DFT results

- ScCu8Ga3 (space group P3m1, no. 156): r²SCAN interband ε2 at 0.5 eV 118, interband ε2 at 0.75 eV 97, interband ε2 at 1 eV 83, interband ε2 at 1.25 eV 62, interband ε2 at 1.5 eV 43, interband ε2 at 2 eV 23
- K2PuO4(O2) (space group C2/m, no. 12): r²SCAN magnitude of the spin contribution to the plutonium magnetic moment in the presence of SOC 0.84 μ_B, total ms (with SOC) 1.93 μB per formula unit
- Na2Cu(CO3)(SO4) (space group P21/m, no. 11): r2SCAN+U local magnetic moment on Cu 0.65 μ_B
- Hf3ZrMn8 (space group R3m, no. 160): r²SCAN volume 16 Å^3/atom